Calculated properties

Calculations on Ca2MgAsP (Cmc21) (at 300 K) with r²SCAN yield an intragranular κ_lat along the a axis (grain size 100 nm) of 3.5 W/mK, a single-grain lattice thermal conductivity κl (b axis, 100 nm grain) of 1.7 W/mK and a κL along c in a single 100 nm grain of 2.3 W/mK.